We ran HSE06+D3(BJ) on an isolated sheet of TaFeTe2 (space group P3m1) (3L) (remark: doubtful: the cells may be in different spin or electronic states, so their differences needn't come from the stated change) and found that its density of states within about 0.2 eV of the Fermi energy is 0.152 states/eV per atom, its electron spin polarization in an energy window around E_F is 8.85 % and its max. atomic spin moment m_s is 2.278 Bohr magnetons. We ran DFT (r2SCAN) on Ti4AlSnC2(11-20) (space group P-6m2) (7.7 Å slab) and found that its density of states within about 0.2 eV of the Fermi energy is 0.621 states/eV per atom. When an isolated sheet of VPt2S4Te2 (space group C2/m) (2L) is calculated with HSE06+D3(BJ), the density of states within about 0.2 eV of the Fermi energy is 0.111 states/eV per atom and the max. atomic spin moment m_s is 1.496 Bohr magnetons. We ran DFT-PBEsol on the (001) surface of Ta2Pd (space group Fmmm) (12.8 Å film) and found that its density of states within about 0.2 eV of the Fermi energy is 0.965 states/eV per atom. When RuIrO4(110) (space group I41md) (11.2 Å slab) is calculated with DFT (r2SCAN), the density of states within about 0.2 eV of the Fermi energy is 0.623 states/eV per atom. When AuCu4(010) (space group Immm) (3.5 Å slab) is calculated with DFT (r2SCAN) (remark: doubtful), the density of states within about 0.2 eV of the Fermi energy is 0.315 states/eV per atom. We ran hybrid DFT (HSE06) on a film with its surfaces parallel to the (10-10) planes of Y6GaAs2 (~14 Å thick, indexed on the ordered crystal's axes, outermost Y replaced by Sc) and found that its density of states within about 0.2 eV of the Fermi energy is 0.655 states/eV per atom. We ran DFT (LDA) on TiNb2 (space group I4/mmm) and found that its density of states within about 0.2 eV of the Fermi energy is 1.850 states/eV per atom and its avg. Fermi velocity v_F is 3.067 10⁵ m/s. We ran WC on CrIrGa2(110) (space group Fm-3m) (10.7 Å slab) and found that its density of states within about 0.2 eV of the Fermi energy is 0.423 states/eV per atom, its electron spin polarization in an energy window around E_F is -4.23 % and its max. atomic spin moment m_s is 2.968 Bohr magnetons. When MgPtPdAl(110) (space group F-43m) (8.7 Å slab) is calculated with hybrid DFT (HSE06), the density of states within about 0.2 eV of the Fermi energy is 0.305 states/eV per atom. When BaPdGe(001) (space group P213) (13.5 Å slab) is calculated with hybrid DFT (HSE06), the density of states within about 0.2 eV of the Fermi energy is 0.403 states/eV per atom. When PtSbSe(001) (space group P213) (6.3 Å slab) is calculated with rev-vdW-DF2, the density of states within about 0.2 eV of the Fermi energy is 0.721 states/eV per atom.